tetragonal Au7CuAl2 in I4/mmm, No. 139
functional: r2SCAN meta-GGA
density of states within about 0.4 eV of the Fermi level: 0.297 states/eV per atom

monoclinic BeZn3SeTe3 in Cm, No. 8, (010) face, 10.3 Å thick layer
functional: HSE06 hybrid DFT
calculated band gap: 2.74 eV